DFT results

| Crystal | Theory | Remark | Result | expt. |
|---|---|---|---|---|
| ZnO/Mg0.0625Cd0.125Zn0.8125O on ZnO(10−10) | HSE06 + spin-orbit coupling | this method failed a lab check: barrier for holes | E$_{v}$(ZnO) - E$_{v}$(Mg$_{0.0625}$Cd$_{0.125}$Zn$_{0.8125}$O) -0.0288 eV | - |
| Sn$_{0.03125}$Ge$_{0.96875}$/Ga$_{0.9375}$In$_{0.0625}$As heterojunction on a (110) GaAs substrate | HSE06 + spin-orbit coupling | - | E$_{v}$(Sn0.03125Ge0.96875) - E$_{v}$(Ga0.9375In0.0625As) 0.610 eV; theoretical band gap of Sn0.03125Ge0.96875 0.579 eV; theoretical band gap of Ga0.9375In0.0625As 1.20 eV | - |
| AlN/Al$_{0.9375}$In$_{0.0625}$N heterojunction on a (0001) AlN substrate | HSE06 + spin-orbit coupling | this method failed a lab check: barrier for holes | E$_{v}$(AlN) - E$_{v}$(Al0.9375In0.0625N) -0.159 eV | - |
| Pb$_{0.5}$Sr$_{0.5}$HfO$_{3}$/KNb$_{0.25}$Ta$_{0.75}$O$_{3}$ heterojunction on a (001) NdScO$_{3}$ substrate | a dielectric-dependent hybrid + spin-orbit coupling | - | E$_{v}$(Pb0.5Sr0.5HfO3) - E$_{v}$(KNb0.25Ta0.75O3) 0.960 eV; theoretical band gap of Pb0.5Sr0.5HfO3 4.10 eV; theoretical band gap of KNb0.25Ta0.75O3 3.40 eV | - |
| CaSn0.75Ti0.25O3/KNbO3 on CaSn0.75Ti0.25O3(001) | a dielectric-dependent hybrid + spin-orbit coupling | - | E$_{v}$(CaSn$_{0.75}$Ti$_{0.25}$O$_{3}$) - E$_{v}$(KNbO$_{3}$) -0.550 eV; theoretical band gap of CaSn$_{0.75}$Ti$_{0.25}$O$_{3}$ 5.57 eV; theoretical band gap of KNbO$_{3}$ 2.97 eV | - |
| AlN/Ga$_{0.125}$Al$_{0.875}$N heterojunction on a (0001) GaN substrate | HSE06 + spin-orbit coupling | this method failed a lab check: barrier for holes | E$_{v}$(AlN) - E$_{v}$(Ga0.125Al0.875N) -0.00771 eV | - |
| β-Ga$_{1.75}$In$_{0.25}$O$_{3}$/β-Ga$_{2}$O$_{3}$ heterojunction on a (001) β-AlIn$_{0.25}$Ga$_{0.75}$O$_{3}$ substrate | a dielectric-dependent hybrid + spin-orbit coupling | this method failed a lab check: barrier for holes | E$_{v}$(β-Ga1.75In0.25O3) - E$_{v}$(β-Ga2O3) 0.0119 eV | - |
| CdS/InP heterojunction on a (110) InP substrate | HSE06 + spin-orbit coupling | - | E$_{v}$(CdS) - E$_{v}$(InP) -0.910 eV; theoretical band gap of CdS 2.09 eV; theoretical band gap of InP 1.38 eV | the interface of InP with CdS: valence band offset = 0.77 eV (in size, (100) face, crystalline CdS on InP(100), photoemission) |